Calculated properties

When a-Ga10Ge8As27S55 is calculated with a learned potential, the ρ is 3.195 g cm⁻³, the number density is 37.99 atoms/nm³ and the mean coordination number is 2.681.
We ran r²SCAN+rVV10 on amorphous 52In2O3·48Ga2O3 (remark: a learned potential made the glass) and found that its ρ is 6.179 g cm⁻³, its Young's modulus is 112 GPa, its avg. CN of cations is 5.21, its mean nearest-neighbour bond distance is 2.050 Å and its energy of formation from the elements is -1.89 eV per atom.
We ran r²SCAN+rVV10 on a-Zr0.53Hf0.4La0.07O0.786N0.786 (remark: a learned potential made the glass) and found that its ρ is 7.511 g cm⁻³, its Young's modulus is 147 GPa, its avg. CN of cations is 5.98, its mean nearest-neighbour bond distance is 2.185 Å and its energy of formation from the elements is -2.65 eV per atom.
When Zr55Al27Ni18 amorphous alloy is calculated with r2SCAN meta-GGA (remark: a learned potential made the glass), the ρ is 5.992 g cm⁻³, the mean coordination number is 12.2, the mean nearest-neighbour bond distance is 2.985 Å and the energy of formation from the elements is -0.310 eV per atom.
We ran r²SCAN+rVV10 on a-Hf0.59Sc0.41O1.539N0.171 (remark: a learned potential made the glass) and found that its ρ is 7.591 g cm⁻³, its Young's modulus is 148 GPa, its avg. CN of cations is 6.13, its mean nearest-neighbour bond distance is 2.114 Å and its energy of formation from the elements is -3.54 eV per atom.
We ran r2SCAN meta-GGA on amorphous Co55B35Ti10 (remark: a learned potential made the glass) and found that its ρ is 7.338 g cm⁻³, its mean coordination number is 11.6, its mean nearest-neighbour bond distance is 2.355 Å and its energy of formation from the elements is -0.165 eV per atom.
When amorphous 76.5ZnO·9.3In2O3·14.2MgO is calculated with r²SCAN+rVV10 (remark: a learned potential made the glass), the ρ is 5.498 g cm⁻³, the Young's modulus is 98.8 GPa, the avg. CN of cations is 4.38, the mean nearest-neighbour bond distance is 2.025 Å and the energy of formation from the elements is -1.73 eV per atom.
We ran r²SCAN+rVV10 on amorphous 78.9SnO2·15.8WO3·5.3Ga2O3 (remark: a learned potential made the glass) and found that its ρ is 6.456 g cm⁻³, its Young's modulus is 109 GPa, its avg. CN of cations is 5.68, its mean nearest-neighbour bond distance is 2.020 Å and its energy of formation from the elements is -1.83 eV per atom.
We ran r²SCAN+rVV10 on amorphous Hf55Sc45 oxide (remark: a learned potential made the glass) and found that its ρ is 7.289 g cm⁻³, its Young's modulus is 156 GPa, its avg. CN of cations is 6.23, its mean nearest-neighbour bond distance is 2.110 Å and its energy of formation from the elements is -3.77 eV per atom.
We ran r²SCAN+rVV10 on a-Sn11Ge12Te39Se38 (remark: a learned potential made the glass) and found that its ρ is 5.125 g cm⁻³, its Young's modulus is 18.8 GPa, its mean coordination number is 2.57, its mean nearest-neighbour bond distance is 2.617 Å and its energy of formation from the elements is -0.0955 eV per atom.
We ran r²SCAN+rVV10 on amorphous Ge28Se72 (remark: a learned potential made the glass) and found that its ρ is 4.188 g cm⁻³, its Young's modulus is 14.6 GPa, its mean coordination number is 2.56, its mean nearest-neighbour bond distance is 2.378 Å and its energy of formation from the elements is -0.169 eV per atom.
When amorphous Co68Fe18B9Sc5 is calculated with r2SCAN meta-GGA (remark: a learned potential made the glass), the ρ is 7.953 g cm⁻³, the mean coordination number is 12.5, the mean nearest-neighbour bond distance is 2.514 Å and the energy of formation from the elements is 0.0220 eV per atom.